Simulation summary

initially clean Ru(0001) after adsorption of 5.3 S atoms per nm², reaction 1/2 S2(g) → S(surface), cell area 0.76 nm² by rev-vdW-DF2//r2SCAN+rVV10 (remark: r2SCAN+rVV10 missed its lab check) -> integral reaction energy at this coverage, averaged from zero coverage -3.32 eV, ΔE_r averaged over the coverage interval starting at 4.0 nm⁻² and ending at this coverage -2.91 eV
initially clean Cu(111) after adsorption of 1.5 N atoms per nm², reaction N(g) → N(surface), cell area 0.66 nm² by r2SCAN+rVV10 (remark: this method missed its lab check) -> integral reaction energy at this coverage, averaged from zero coverage -3.58 eV
Si0.5Ge0.5(100), with OH on each dimer's Si and H on its Ge, on alternate sides of the row, after replacing 3.3 OH per nm² by Cl, reaction OH(surface) + 1/2 Cl2(g) → Cl(surface) + 1/2 O2(g) + 1/2 H2(g), cell area 1.23 nm² by r2SCAN+rVV10 (remark: this method missed its lab check on metals; one random arrangement of the alloy) -> integral reaction energy at this coverage, averaged from zero coverage 1.30 eV
initially bare TiN(100), after replacing 5.6 N per nm² by 2 O each, reaction N(surface) + O2(g) → 2 O(surface) + 1/2 N2(g), cell area 0.71 nm² by RPBE//r2SCAN+rVV10 (remark: not checked against measurements; a rebuilt layer, which a real surface needn't reach) -> integral reaction energy at this coverage, averaged from zero coverage -5.57 eV
F/NiSi(010) (coverage 14.2 atoms nm⁻², clean starting surface, Pnma cell with b shortest), reaction F(g) → F(surface), cell area 1.13 nm² by rev-vdW-DF2//r2SCAN+rVV10 (remark: not checked against measurements; a rebuilt layer, which a real surface needn't reach; the starting surface has a lower form) -> integral reaction energy at this coverage, averaged from zero coverage -5.12 eV
OH-covered m-HfO2(001) with 7.6 nm⁻² bridge-bonded OH, after one-for-one F-for-OH exchange of 7.6 OH nm⁻², reaction OH(surface) + 1/2 F2(g) → F(surface) + 1/2 O2(g) + 1/2 H2(g), cell area 1.05 nm² by RPBE//r2SCAN+rVV10 (remark: not checked against measurements) -> integral reaction energy at this coverage, averaged from zero coverage -0.82 eV
initially bare bixbyite In2O3(111), after replacing 1.7 O per nm² by S, reaction O(surface) + 1/2 S2(g) → S(surface) + 1/2 O2(g), cell area 1.78 nm² by r2SCAN+rVV10 (remark: not checked against measurements) -> integral reaction energy at this coverage, averaged from zero coverage 0.36 eV
Si(110):H, one H on each top Si atom, after substituting F for 0.8 H per nm², reaction H(surface) + HF(g) → F(surface) + H2(g), cell area 1.25 nm² by RPBE//r2SCAN+rVV10 (remark: r2SCAN+rVV10 missed its lab check on metals) -> integral reaction energy at this coverage, averaged from zero coverage -0.84 eV